Computed values

Q: What does DFT (LDA) give for AgNCO (Cmcm) (remark: doubtful: it includes the strain energy of another functional's geometry)?
A: The ΔH_f is 0.26 eV/atom.

Task: estimate the MACE-MPA-0 (machine-learned potential) result for Ba2Sb2AsP3 (P1).
Answer: ΔH_f -0.57 eV/atom

Q: What does DFT-r2SCAN give for MgRhSb (F-43m)?
A: The ΔH_f is -0.57 eV/atom.

Task: estimate the DFT (LDA) result for Mn3Al3Si2Ge (Fmm2) (remark: doubtful: it includes the strain energy of another functional's geometry).
Answer: ΔH_f -0.39 eV/atom